Calculated properties

CaPt on an a-Al2O3 substrate by r2SCAN (remark: a learned potential made the glass) => Φm of the separated electrode 2.56 eV, rigid work of separation 1.94 J/m^2
Ca2PI (10-14) [R-3m] covered by SrSe (100) [Fm-3m] by r2SCAN+rVV10 with HSE06 band edges => hole barrier from SrSe into Ca2PI -0.963 eV, electron barrier from Ca2PI into SrSe -0.348 eV
interface of SrZrxSn1−xO3 (x = 0.75) with KNbO3 grown on SrZr0.75Sn0.25O3(001) by a dielectric-dependent hybrid+SOC (remark: this method failed a lab check: barrier for electrons) => electron barrier from SrZr0.75Sn0.25O3 into KNbO3 -2.75 eV
CdS (10-10) [P63mc] covered by GaGeTe (0001) [R-3m] by r2SCAN+rVV10 with HSE06 band edges => hole barrier from GaGeTe into CdS 1.28 eV, electron barrier from CdS into GaGeTe -0.112 eV